DFT results

Measurements on RuZr (Pm-3m) find a = 3.25 Å (CsCl type). DFT-PBEsol gives CsCl-type RuZr a lattice parameter a of 3.232 angstrom, a crystallographic density D_x of 9.456 g/cc and a mean nearest-neighbour distance of 2.799 angstrom.

DFT (LDA) predicts that Ga5InN6 [Cm, #8] has a directional harmonic mean hole mass ⟨1/m_h*⟩⁻¹ of 0.458 m0.

PBE+SOC gives AlGeHPb [P3m1, #156] (+3% strain along the [0001] axis, no transverse cell relaxation) a DOS within ~0.2 eV of E_F of 0.145 states/eV per atom.

PET-OMat-S (machine-learned potential) gives ordered Ge0.125Si0.875 [Pm, #6] a shear modulus (VRH average) of 59.62 GPa and an aggregate Young's modulus Y (VRH) of 144.0 GPa.

optB88-vdW predicts that ordered MgS0.25Te0.75 [P-4m2, #115] (under biaxial strain of +1.5% in the (001) plane, other dimensions fixed) has a lowest zone-centre optic mode frequency (negative when imaginary) of 48.15 1/cm.

DFT-PBE gives Sr2OSe [R-3m] a lowest zone-centre optic mode frequency (negative when imaginary) of 91.29 1/cm and an average electronic part of the relative permittivity of 4.882.

DFT-PBE gives NbO6PbSc2 [R32, #155] (remark: doubtful: it includes the strain energy of another functional's geometry) an E_f of -2.45 eV per atom.

DFT-PBEsol gives Ba2O6SnTi [Amm2, #38] (+2.4% strain along the [100] axis, no transverse cell relaxation) an elastic strain energy of 6.098 meV atom⁻¹ and a tension-positive uniaxial stress of 6.219 GPa.

DFT-PBEsol gives CrO9W2 [Cmmm, #65] an E_f of -1.88 eV per atom.

MACE-MPA-0 (machine-learned potential) predicts that Al2GaSb3 [I-4m2, #119] (+1% [001] uniaxial strain) has an elastic strain energy of 0.420 meV atom⁻¹ and a tension-positive uniaxial stress of 0.454 GPa.

DFT-PBEsol predicts that CoH [Fm-3m] has a net spin moment of 0.56 Bohr magnetons per atom.

DFT-PBE predicts that C3Mo2V [P-6m2, #187] has a DOS within ~0.4 eV of E_F of 0.485 states/eV per atom.